First-principles data

Within PBEsol ΔSCF on r²SCAN+rVV10 geometries, a surface Si atom (bonded to C and 3 Si; 1.9 Å below the surface's top heavy atom; one of 9 alike) of Si(111), with one CH3 on each top Si atom is found to have a Si 2p3/2 binding energy (referenced to the vacuum level, calibrated to one measured line) of 103.44 eV and a Si 2p3/2 chemical shift referenced to the substrate's own Si 2p3/2 line of 0.24 eV. Within RPBE ΔSCF on r²SCAN+rVV10 geometries, a Si atom (in SiH; bonded to H, and to 3 Rh of the surface) of reacted SiH2I2 (split into SiH (on Rh), H (on Rh) and 2 × I (on Rh)) on pristine Rh(111) (adsorbed at an areal density of 1.01/nm²) (remark: its lab check passed, but had no case like this; other products may be lower) is found to have a Si 2p3/2 core-electron binding energy (CEBE) from EF on a scale anchored to one measured line of 99.13 eV. Within PBEsol ΔSCF on r²SCAN+rVV10 geometries, a Si atom (bonded to 3 C and Cl) of intact adsorbed SiMe3Cl on bare W(110) (coverage 0.88 per nm²) (remark: its lab check passed, but had no case like this; at best metastable, as a reacted form is lower; a charge-transfer final state, so the main line may lie higher) is found to have a Si 2p3/2 core-electron binding energy (CEBE) from EF on a scale anchored to one measured line of 101.29 eV. A Si atom (in Cl3Si; bonded to 3 Cl, and to O of the surface) of reacted SiCl4 (split into Cl3Si (on O) and Cl (on Si)) on dried amorphous SiO2, with strained, exposed Si and 1.4 free OH per nm² (coverage 0.69 per nm²) was studied in HSE06 ΔSCF on r²SCAN+rVV10 geometries (remark: its lab check passed, but had no case like this; one small patch, and a learned potential made the glass; the surface is metastable, as it has a lower form; other products may be lower), where its Si 2p3/2 binding energy (referenced to the vacuum level of the adsorbate-free surface, calibrated to one measured line) equals 109.53 eV and its Si 2p3/2 chemical shift referenced to the substrate's own Si 2p3/2 line equals 0.68 eV. A surface Si atom (bonded to H, 4 Ni and Si; 0.1 Å above the adsorbate-free surface's top heavy atom) beside reacted GeH4 (split into GeH3 (on Ni and Si) and H (on Si)) on clean NiSi(010) surface (indexed in Pnma with b as the shortest axis) (adsorbed at an areal density of 0.89/nm²) was studied in r²SCAN ΔSCF on r²SCAN+rVV10 geometries (remark: its lab check passed, but had no case like this; the thin slab distorts; the surface is metastable, as it has a lower form; other products may be lower), where its Si 2p3/2 core-electron binding energy (CEBE) from EF on a scale anchored to one measured line equals 99.17 eV, its Si 2p3/2 chemical shift referenced to the substrate's own Si 2p3/2 line equals -0.40 eV, its initial-state Si 2p3/2 chemical shift referenced to the substrate signal equals -0.48 eV and its ΔBE_final(Si 2p3/2) vs. substrate peak equals 0.08 eV. A Si atom (in ClSi; bonded to Cl, and to 3 Ir of the surface) of reacted SiH3Cl (split into ClSi (on Ir) and 3 × H (on Ir)) on pristine Ir(111) (adsorbed at an areal density of 0.98/nm²) was studied in RPBE ΔSCF on r²SCAN+rVV10 geometries (remark: its lab check passed, but had no case like this; other products may be lower), where its Si 2p3/2 core-electron binding energy (CEBE) from EF on a scale anchored to one measured line equals 100.35 eV. A Si atom (in Cl2HSi; bonded to H and 2 Cl, and to Si of the surface) of reacted SiHCl3 (split into Cl2HSi (on Si and Ti) and Cl (on Ti)) on clean C54-TiSi2(001) (adsorbed at an areal density of 0.64/nm²) was studied in r²SCAN ΔSCF on r²SCAN+rVV10 geometries (remark: its lab check passed, but had no case like this; the thin slab distorts; the surface is metastable, as it has a lower form; other products may be lower), where its Si 2p3/2 core-electron binding energy (CEBE) from EF on a scale anchored to one measured line equals 101.69 eV, its Si 2p3/2 chemical shift referenced to the substrate's own Si 2p3/2 line equals 2.72 eV, its initial-state Si 2p3/2 chemical shift referenced to the substrate signal equals 2.02 eV and its ΔBE_final(Si 2p3/2) vs. substrate peak equals 0.70 eV. Within r²SCAN ΔSCF on r²SCAN+rVV10 geometries, a surface Si atom (bonded to 3 Co and 3 Si, and to Ga of the adsorbate; level with the adsorbate-free surface's top heavy atom) beside reacted GaEt3 (split into C4H10Ga (on Co and Si) and C2H5 (on Si)) on bare CoSi2(111), ending in a Si-Co-Si trilayer (coverage 0.91 per nm²) (remark: its lab check passed, but had no case like this; other products may be lower) is found to have a Si 2p3/2 core-electron binding energy (CEBE) from EF on a scale anchored to one measured line of 98.63 eV, a Si 2p3/2 chemical shift referenced to the substrate's own Si 2p3/2 line of -0.76 eV, an initial-state Si 2p3/2 chemical shift referenced to the substrate signal of -0.52 eV and a ΔBE_final(Si 2p3/2) vs. substrate peak of -0.24 eV. A surface Si atom (bonded to 3 N, and to N of the adsorbate; 0.3 Å below the adsorbate-free surface's top heavy atom) beside reacted SiMe3(NMe2) (split into C4H11NSi (on N and Si), H (on N) and CH3 (on Si)) on clean β-Si3N4(0001) surface (adsorbed at an areal density of 0.67/nm²) was studied in PBEsol ΔSCF on r²SCAN+rVV10 geometries (remark: its lab check passed, but had no case like this; the surface is metastable, as it has a lower form; other products may be lower), where its Si 2p3/2 binding energy (referenced to the vacuum level of the adsorbate-free surface, calibrated to one measured line) equals 107.82 eV and its Si 2p3/2 chemical shift referenced to the substrate's own Si 2p3/2 line equals 1.10 eV. A surface Si atom (bonded to 3 Ge, and to Cl of the adsorbate; 0.5 Å below the adsorbate-free surface's top heavy atom) beside reacted HCl (split into Cl (on Si) and H (on Ge)) on pristine Si0.5Ge0.5(100) with buckled dimers in a p(2×2) arrangement (adsorbed at an areal density of 0.82/nm²) was studied in HSE06 ΔSCF on r²SCAN+rVV10 geometries (remark: one random arrangement of the alloy; other products may be lower), where its Si 2p3/2 binding energy (referenced to the vacuum level of the adsorbate-free surface, calibrated to one measured line) equals 105.02 eV and its Si 2p3/2 chemical shift referenced to the substrate's own Si 2p3/2 line equals 0.79 eV. Within RPBE ΔSCF on r²SCAN+rVV10 geometries, a Si atom (bonded to O and 3 C) of intact adsorbed SiMe3(OEt) on pristine Mo(110) (adsorbed at an areal density of 0.89/nm²) (remark: its lab check passed, but had no case like this; the hole is probably overscreened in this small cell) is found to have a Si 2p3/2 core-electron binding energy (CEBE) from EF on a scale anchored to one measured line of 101.62 eV.